DFT results

Al5Bi3O12 (No. 230) | hybrid DFT (HSE06) | formation energy from the elements -2.34 eV/atom
Fe15MgRb16F48 (No. 69) | r²SCAN+U | magnetic moment per atom 0.05 μB per atom
InSb15Br48 (021) (No. 8) | r²SCAN+rVV10 | surface energy per unit area 0.18 J/m2
Hf2CN4 (01-11) (No. 164) | band alignment in G0W0 (on r²SCAN's bands) | G0W0 ionization potential of the most stable surface 6.53 eV | EA (G0W0, most stable surface) 2.77 eV